Computed values

amorphous In-Ga-Zn oxide (In:Ga:Zn = 1:3:2), H atom (neighbours Zn at 1.58 Å (which has 4 O); nearest O at 2.56 and 2.56 Å) at interstitial H (charge -1; as H on metal; nearest metals Zn at 1.6 Å, Ga at 2.2 Å, Zn at 2.7 Å, Ga at 2.9 Å and In at 3.0 Å)
functional: HSE06 on r2SCAN geometries
remark: such values missed their lab check, which had only other elements; a learned potential made the glass; usually not the lowest form at this charge
quadrupole coupling C_Q of ²H: 0.071 MHz
field-gradient asymmetry η: 0.07

InGaZnO4 in a low-density amorphous state at 4.75 g/cm³, H atom (neighbours Ga at 1.68 Å (which has 4 O), Zn at 1.83 Å (3 O); nearest O at 2.55 and 2.59 Å) at interstitial H (charge -1; as H on metal; nearest metals Ga at 1.7 Å, Zn at 1.8 Å, Ga at 3.1 Å, In at 3.4 Å and In at 3.5 Å)
functional: DFT-r2SCAN
remark: such values missed their lab check, which had only other elements; a learned potential made the glass; usually not the lowest form at this charge
quadrupole coupling C_Q of ²H: 0.060 MHz
field-gradient asymmetry η: 0.27

a-In-Zn-O (cation ratio In:Zn = 1:3), H atom (of a hydroxyl; nearest O at 0.973 and 2.82 Å; its O has Zn at 1.94 Å (which has 4 O), Zn at 2.07 Å (4 O), In at 2.38 Å (6 O)) at interstitial H (charge -1; as a hydroxyl; nearest metals In at 2.4 Å, Zn at 2.5 Å, Zn at 2.6 Å, Zn at 2.8 Å and Zn at 2.9 Å)
functional: DFT-r2SCAN
remark: such values missed their lab check, which had only other elements; a learned potential made the glass; it may ionize in a larger cell; metals trap two of the electrons, and in HSE06 such forms are almost never as stable as charge +1; includes a lasting rearrangement of the glass
quadrupole coupling C_Q of ²H: 0.274 MHz
field-gradient asymmetry η: 0.03

a-In–Ga–Zn–O with cation ratio In:Ga:Zn = 4:2:3, H atom (of a hydroxyl; nearest O at 0.984 and 1.78 Å; its O has In at 2.24 Å (which has 5 O), In at 2.26 Å (6 O), In at 2.32 Å (6 O)) at interstitial H (charge -1; as a hydroxyl; nearest metals In at 2.3 Å, Zn at 2.5 Å, In at 2.6 Å, Zn at 2.8 Å and In at 2.9 Å)
functional: HSE06 on r2SCAN geometries
remark: such values missed their lab check, which had only other elements; a learned potential made the glass; metals trap two of the electrons, and in HSE06 such forms are almost never as stable as charge +1; includes a lasting rearrangement of the glass
quadrupole coupling C_Q of ²H: 0.240 MHz
field-gradient asymmetry η: 0.02

a-In-Zn-O (cation ratio In:Zn = 1:1), H atom (of a hydroxyl; nearest O at 0.972 and 2.39 Å; its O has Zn at 2.04 Å (which has 4 O), Zn at 2.12 Å (4 O), Zn at 2.21 Å (5 O)) at interstitial H (charge -1; as a hydroxyl; nearest metals Zn at 2.4 Å, Zn at 2.6 Å, Zn at 2.7 Å, Zn at 2.7 Å and Zn at 2.9 Å)
functional: HSE06 on r2SCAN geometries
remark: such values missed their lab check, which had only other elements; a learned potential made the glass; it may ionize in a larger cell; metals trap two of the electrons, and in HSE06 such forms are almost never as stable as charge +1; includes a lasting rearrangement of the glass
quadrupole coupling C_Q of ²H: 0.285 MHz
field-gradient asymmetry η: 0.06

a-In–Ga–Zn–O with cation ratio In:Ga:Zn = 1:1:2, H atom (of a hydroxyl; nearest O at 0.967 and 2.61 Å; its O has Zn at 2.14 Å (which has 5 O), In at 2.18 Å (6 O), In at 2.37 Å (6 O)) at interstitial H (charge +1; as a hydroxyl; nearest metals Zn at 2.5 Å, Zn at 2.6 Å, In at 2.7 Å, In at 2.8 Å and Ga at 2.9 Å)
functional: DFT-r2SCAN
remark: such values missed their lab check, which had only other elements; a learned potential made the glass; includes a lasting rearrangement of the glass
quadrupole coupling C_Q of ²H: 0.302 MHz
field-gradient asymmetry η: 0.03

a-In–Ga–Zn–O with cation ratio In:Ga:Zn = 2:1:1, H atom (neighbours In at 1.78 Å (which has 4 O), Zn at 1.88 Å (4 O); nearest O at 2.52 and 2.63 Å) at an O vacancy holding one H (charge -1; as H on metal; the missing O was bonded to 3 In and 1 Zn; nearest metals In at 2.0 Å, In at 2.1 Å, Zn at 2.3 Å, In at 2.5 Å and Zn at 3.3 Å)
functional: DFT-r2SCAN
remark: such values missed their lab check, which had only other elements; a learned potential made the glass; it may ionize in a larger cell; metals trap two of the electrons, and in HSE06 such forms are almost never as stable as charge +1; includes a lasting rearrangement of the glass
quadrupole coupling C_Q of ²H: 0.053 MHz
field-gradient asymmetry η: 0.27

amorphous In-Ga oxide (In:Ga = 1:1), H atom (neighbours Ga at 1.55 Å (which has 3 O), In at 1.92 Å (4 O); nearest O at 2.26 and 2.44 Å) at interstitial H (charge -1; as H on metal; nearest metals Ga at 1.5 Å, In at 1.9 Å, In at 3.1 Å, Ga at 3.2 Å and Ga at 3.2 Å)
functional: HSE06 on r2SCAN geometries
remark: such values missed their lab check, which had only other elements; a learned potential made the glass; usually not the lowest form at this charge
quadrupole coupling C_Q of ²H: 0.106 MHz
field-gradient asymmetry η: 0.13

a-In–Ga–Zn–O with cation ratio In:Ga:Zn = 1:2:1, H atom (neighbours Ga at 1.65 Å (which has 3 O), In at 1.84 Å (5 O); nearest O at 2.53 and 2.54 Å) at an O vacancy holding one H (charge +1; as H on metal; the missing O was bonded to 1 In and 2 Ga; nearest metals Ga at 1.8 Å, In at 1.9 Å, Ga at 2.2 Å, Ga at 3.6 Å and Ga at 3.7 Å)
functional: DFT-r2SCAN
remark: such values missed their lab check, which had only other elements; a learned potential made the glass; includes a lasting rearrangement of the glass
quadrupole coupling C_Q of ²H: 0.089 MHz
field-gradient asymmetry η: 0.27

a-In-Ga-O (cation ratio In:Ga = 1:5), H atom (neighbours Ga at 1.55 Å (which has 4 O), Ga at 2.04 Å (4 O); nearest O at 2.47 and 2.53 Å) at an O vacancy holding one H (charge -1; as H on metal; the missing O was bonded to 3 Ga; nearest metals Ga at 2.1 Å, Ga at 2.2 Å, Ga at 2.3 Å, Ga at 3.1 Å and Ga at 3.7 Å)
functional: HSE06 on r2SCAN geometries
remark: such values missed their lab check, which had only other elements; a learned potential made the glass; metals trap two of the electrons, and in HSE06 such forms are almost never as stable as charge +1; includes a lasting rearrangement of the glass
quadrupole coupling C_Q of ²H: 0.097 MHz
field-gradient asymmetry η: 0.05

a-In-Zn-O (cation ratio In:Zn = 5:1), H atom (of a hydroxyl; nearest O at 0.995 and 1.74 Å; its O has In at 2.20 Å (which has 6 O), In at 2.23 Å (6 O), In at 2.29 Å (6 O)) at interstitial H (charge +1; as a hydroxyl; nearest metals In at 2.6 Å, In at 2.7 Å, In at 2.7 Å, In at 2.8 Å and In at 3.0 Å)
functional: DFT-r2SCAN
remark: such values missed their lab check, which had only other elements; a learned potential made the glass
quadrupole coupling C_Q of ²H: 0.205 MHz
field-gradient asymmetry η: 0.04

a-In–Ga–Zn–O with cation ratio In:Ga:Zn = 5:1:6, H atom (neighbours Ga at 1.64 Å (which has 3 O), Zn at 1.68 Å (3 O); nearest O at 2.62 and 2.64 Å) at an O vacancy holding two H (charge +2; as one H on metal and a hydroxyl; the missing O was bonded to 1 In, 1 Ga and 1 Zn; nearest metals Zn at 1.7 Å, Ga at 2.0 Å, In at 2.8 Å, Zn at 3.3 Å and Zn at 3.3 Å)
functional: DFT-r2SCAN
remark: such values missed their lab check, which had only other elements; a learned potential made the glass
quadrupole coupling C_Q of ²H: 0.085 MHz
field-gradient asymmetry η: 0.24